Simulation summary

With scalar-relativistic CCSD(T), we obtain for an isolated neutral Mg–Lu atom pair (lowest electronic state found, relative to the separated-atom limit) (remark: not checked against measurements) an interaction energy at a separation of 2 Å of 3.953 eV, an interaction energy at a separation of 2.2 Å of 2.277 eV, an interaction energy at a separation of 2.4 Å of 1.158 eV, an interaction energy at a separation of 2.6 Å of 0.357 eV, an interaction energy at a separation of 2.8 Å of -0.066 eV and an interaction energy at a separation of 3 Å of -0.250 eV.
Calculations on Si(CH₃)₂(OH)–OSiH₃ + OH⁻(aq) (Si–O cleavage, low-k SiCOH cluster model) (3 additional explicit H₂O, etchant at 1 mol L⁻¹, associative reaction path) with ωB97M-V/C-PCM//B3LYP-D4 (remark: this method missed its lab check) yield an activation free energy at 25 °C (largest rise from the reactants or any earlier minimum) of 61.5 kJ/mol and a log10 of the pseudo-first-order Eyring rate constant per bond in s⁻¹ at 25 °C and 1 mol/L etchant of 2.0.
With transition-state theory on optB88-vdW//r2SCAN+rVV10, we obtain for bis(acetylacetonato)dioxomolybdenum adsorbed on a full inhibitor layer of acetylacetone (enol) (bound by Hacac + NH2* → C5H7O2* + NH3; 3.4 per nm²) on a-Si₃N₄ with 4.3 NH₂/nm² and 4.3 NH/nm² (1.16 nm² of surface per supercell) (remark: not checked against measurements; crowded by its periodic images; one patch of a glass that a learned potential made; the slab has a lower form; with estimated vibrations) an E_a(molecular desorption, 250 °C) in the Arrhenius rate law of 1.22 eV, a decadic logarithm of the molecular desorption rate constant in s⁻¹ at 150 °C of 4.0, a decadic logarithm of the molecular desorption rate constant in s⁻¹ at 250 °C of 6.8 and a decadic logarithm of the molecular desorption rate constant in s⁻¹ at 350 °C of 8.7.
With rev-vdW-DF2//r2SCAN+rVV10, we obtain for MoOCl4 adsorbed on a full inhibitor layer of aniline (bound by aniline → C6H6N* + ½ H2; 2.6 per nm²) on bare (110) face of molybdenum (1.54 nm² of surface per supercell) (remark: not checked against measurements; the adsorbed precursor is ionized, so this holds only at about one per cell) a molecular E_ads, negative for exothermic adsorption of -2.23 eV.
With DD-PBE0, we obtain for fluorine interstitial in low-density a-InGaZnO₄ with a density of 5.24 g cm⁻³ (averaged across sites, E_F at the CBM, relative to half the F₂ energy) (remark: a learned potential made the glass; not checked against measurements) a formation energy at charge -1 of -3.84 eV.
Calculations on a C atom (bonded to 3 H and N; one of 6 alike) of intact adsorbed SiH(NMe2)3 on hydroxylated (1̄11) face of monoclinic-phase HfO₂ bearing 2.3 terminal and 2.3 bridging OH groups per square nanometer (adsorption density 0.76 nm⁻²) with r2SCAN ΔSCF on r2SCAN+rVV10 geometries (remark: not checked against measurements) yield a ΔE_B(C 1s) relative to gas-phase 3DMAS (C bound to 3 H and N) of -0.61 eV, a ΔBE_initial(C 1s) vs. C bonded to 3 H and N in SiH(NMe2)3(g) of 0.69 eV and a final-state (screening) part of the C 1s shift (relative to C bonded to 3 H and N in gaseous SiH(NMe2)3) of -1.30 eV.
With r2SCAN ΔSCF on r2SCAN+rVV10 geometries, we obtain for a surface O atom (bonded to Si, and to Hf of the adsorbate; 0.1 Å below the adsorbate-free surface's top heavy atom) beside the adsorbed product of the step O-H* + HfCl4 → O-HfCl3* + HCl on OH-terminated Si(111) (one OH per surface Si atom) (adsorption density 0.87 nm⁻²) (remark: its lab check passed, but had no case like this; an idealized termination; the product may have lower forms) an O 1s core-electron binding energy (CEBE) from the adsorbate-free substrate's vacuum level on a scale anchored to one measured line of 534.92 eV.
Calculations on the initial uptake of tricarbonyl(trimethylenemethane)ruthenium after the inhibitor butyl(dimethylamino)dimethylsilane (100 Pa; a layer with a one-molecule gap in each cell wherever it stays) on bare TiN(100) versus amorphous SiO₂ with 4.1 OH per nm² (precursor gas at 10 Pa) with transition-state theory on r2SCAN+rVV10 (no better than guessing on published processes) (remark: this method missed its lab check on sticking probabilities; first steps on ideal surfaces, not a film's selectivity; one patch of a glass that a learned potential made; the limits are for a further step that takes 1 s or no time; the reference surface relaxed to a lower form; the slab has a lower form; this approach missed its lab check on selectivity; uptake on SiO2 is rough) yield a log₁₀ of uptake rate on TiN(100) over SiO₂ (lower limit, 250 °C) of 8.4, a log₁₀ of uptake rate on TiN(100) over SiO₂ (lower limit, 350 °C) of 5.1, an upper bound on log10(r_TiN(100)/r_SiO₂) at 250 °C of 13.4 and an upper bound on log10(r_TiN(100)/r_SiO₂) at 350 °C of 14.0.
With optB88-vdW//r2SCAN+rVV10, we obtain for the reaction Hf(NMe2)4 → Hf(NMe2)3* + NMe2* (Hf(NMe2)4 = tetrakis(dimethylamido)hafnium) at a full inhibitor layer of pivalic acid (bound by tBuCOOH → C5H9O2* + ½ H2; 3.8 per nm²), less one molecule per cell, on bare (0001) face of ruthenium (1.57 nm² of surface per supercell) (remark: not checked against measurements; from a constrained structure, not a true saddle; the inhibitors move aside, over an unknown barrier) an apparent activation energy relative to the separated reactants of 2.80 eV, an E_a from the adsorbed state of 4.07 eV and a shift of the transition-state energy by the inhibitor, inhibited less uninhibited surface, each at its best site of 5.36 eV.
With harmonic transition-state theory on RPBE//rev-vdW-DF2, we obtain for the reaction Al(iPr-amd)Cl2* → AlCl2* + iPr-amd* on Al-terminated θ-CuAl2(001) (iPr-amd: N,N'-diisopropylacetamidinate) a log10 of the site-normalized backward rate constant in s⁻¹ at unit coverages, 300 °C of -1.1 and a log10 of the reactive sticking coefficient at 300 °C of -21.7.
With RPBE + dilute-defect thermodynamics with r2SCAN vibrations, we obtain for Pt vacancy in Pt2Al3 (P-3m1) (remark: the same calculation in r2SCAN missed its lab check on diffusion in compounds) a log10 c_eq (per lattice site) at 400 °C, stoichiometric composition of -10.2, a base-10 logarithm of the equilibrium number of defects per lattice site at 400 °C in off-stoichiometric material with 0.2 at.% excess aluminum of -4.8 and a base-10 logarithm of the equilibrium number of defects per lattice site at 400 °C in off-stoichiometric material with 0.2 at.% excess platinum of -17.5.
Calculations on a freestanding Hf₀.₅Zr₀.₅O₂ membrane with (1̄01) faces and 8 cation layers, derived from the monoclinic P21/c polymorph (clean slab, biaxial strain ε = -3%, Hf planes alternating with Zr planes) with r2SCAN+rVV10 (remark: not checked against measurements) yield an interlayer spacing between cation layers 1 and 2 (numbered from the surface, averaged over both faces) of 1.917 Å, an interlayer spacing between cation layers 2 and 3 (numbered from the surface, averaged over both faces) of 2.080 Å, an interlayer spacing between cation layers 3 and 4 (numbered from the surface, averaged over both faces) of 2.086 Å and an interlayer spacing between cation layers 4 and 5 (numbered from the surface, averaged over both faces) of 2.048 Å.
With r2SCAN on PBEsol geometries, we obtain for He interstitial at the 1/2⟨111⟩ edge dislocation in W (Im3̄m) (1/2⟨111⟩(110) slip system, dislocation line along ⟨112⟩, one defect every 7.7 Å along the dislocation) (remark: this method missed its lab check) a binding energy to the dislocation (positive = attractive) of 3.16 eV.
Calculations on (tert-butyl)phosphine adsorbed on dehydrated amorphous SiO₂ with 1.4 free OH groups per nm² and strained, exposed Si atoms (1.45 nm² of surface per supercell) with optB88-vdW//r2SCAN+rVV10 (remark: not checked against measurements; one patch of a glass that a learned potential made; the slab has a lower form) yield a molecular E_ads, negative for exothermic adsorption of -1.36 eV.
Calculations on the intermediate in the aqueous cleavage of the In-N bond of [In(OH)3-NH2]⁻ (a cluster model of InN in an alkali) by HCl (3 further explicit waters, etchant at 1 mol/L, its parts already together, a path on which the metal first binds the new group; at this point: with the bond whole and a new group other than water on the metal) with B3LYP-D4/C-PCM yield an In–N distance to the leaving group of 2.308 Å, an In–Cl bond distance (new bond) of 2.547 Å and a bond angle between the newly attached and departing groups of 178 degrees.
With HSE06, we obtain for a Ga(As) center in zinc-blende GaAs (F4̄3m) (charge +1, spin 3/2, about Td symmetry, nucleus: Ga with 4 As at 2.45 to 2.46 Å, 4.72 Å from the atom with the most spin, mean of 12 alike) (remark: the ground state is unsure; the isotropic part lacks core polarization) a Fermi contact term for ⁶⁹Ga of -4.11 MHz and a ⁶⁹Ga anisotropic hyperfine parameter b (A∥ = a + 2b) of -0.17 MHz.
Calculations on *CH₃CO → *CH₃C + *O on the Al/Co-terminated CoAl(110) facet with harmonic transition-state theory on optB88-vdW//rev-vdW-DF2 (remark: the same calculation in rev-vdW-DF2 missed its lab check on barriers) yield a log10 of the forward rate coefficient in s⁻¹ at 200 °C of 8.5, a log10 of the forward rate coefficient in s⁻¹ at 300 °C of 9.3, a log10 of the forward rate coefficient in s⁻¹ at 400 °C of 9.8 and a log10 of the site-normalized backward rate constant in s⁻¹ at unit coverages, 300 °C of 1.1.
Calculations on Si-terminated PtSi(011) bearing a SiCl adlayer (axes b < a < c) (slab area 1.58 × 10⁻¹⁴ cm² per cell) with rev-vdW-DF2 (remark: not checked against measurements; the surface itself rearranges) yield an E_f/adsorbate (mean) at 7.6 per nm², gas references SiH₄, HCl and H₂ of -1.33 eV.
Calculations on the reaction O-H* + CoCp2 → O-Co(C5H5)* + CpH (first ligand exchange) on hydroxylated α-Al2O3(0001), with 15.3 bridging OH per nm² (1.37 nm² cell) with RPBE//r2SCAN+rVV10 (remark: r2SCAN+rVV10 missed its lab check on barriers; a higher saddle may lie on the way; a lower path may exist; a spin crossing wasn't calculated; includes a rearrangement after desorption; its electronic state is in doubt; the path was followed in a higher electronic state) yield an overall energy barrier including desorption (largest rise from any state to a later one) of 3.49 eV.
Calculations on an O atom (bonded to 2 In and 2 Zn; 2.70 Å from the defect) at interstitial H (charge -1; as H on metal; nearest metals Zn at 1.7 Å, In at 2.0 Å, In at 3.0 Å, Zn at 3.1 Å and In at 3.5 Å) in amorphous In-Ga-Zn oxide (In:Ga:Zn = 5:1:3) with r2SCAN (remark: such values missed their lab check; a learned potential made the glass; usually not the lowest form at this charge) yield a ¹⁷O quadrupole coupling constant (C_Q) of 3.60 MHz and an asymmetry η_Q of the quadrupole coupling tensor of 0.36.
Calculations on the reaction MoCl5 → MoCl4* + Cl* at a full inhibitor layer of pyridine (bound by pyridine → C5H4N* + ½ H2; 4.7 per nm²) on bare (111) face of copper (1.48 nm² slab cell, gas phase at 10 Pa) with transition-state theory on r2SCAN+rVV10 (remark: not checked against measurements; a product has no bond to the surface, and might desorb; each molecule is taken to wait as the bound ion; from a constrained structure, not a true saddle; the adsorbed precursor is ionized, so this holds only at about one per cell; the inhibitors move aside, over an unknown barrier; the product can fall back, so it assumes a further step that takes 1 s; the top may be a constrained point on the way into the layer; with estimated vibrations) yield a log10 of the site-normalized net reaction rate in s⁻¹ at 250 °C, with competing channels neglected of -6.0, a log10 of the site-normalized net reaction rate in s⁻¹ at 400 °C, with competing channels neglected of -4.8 and a log10 of the site-normalized net reaction rate in s⁻¹ at 550 °C, with competing channels neglected of -4.0.
With r2SCAN, we obtain for Pd-site Cu in amorphous Pd₈₀Si₂₀ (average over sites) (remark: not checked against measurements; a learned potential made the glass; sites were chosen for an easy hop of the host's atom) an energy barrier for hopping into an adjacent Pd vacancy of 0.30 eV.
Calculations on rutile-phase TiO₂ doped substitutionally with 1 Ca in place of Ti and interstitially with 2 H per 8 formula units (most stable ordering identified (Cm), optimized at zero stress, undistorted rutile axes labeled so that a ≤ b) with LDA (remark: the same calculation in PBEsol on the r2SCAN+rVV10 structure missed its lab check) yield a clamped-ion permittivity ε_∞,a of 6.14, an optical dielectric constant along the b axis of 6.51 and an electronic (ion-clamped) permittivity along c of 6.71.
Calculations on Li on Mg's site in rutile MgF2 (P42/mnm) with HSE06 (remark: not checked against measurements) yield an emission FWHM at 300 K for electron capture in charge state 0 of 0.81 eV.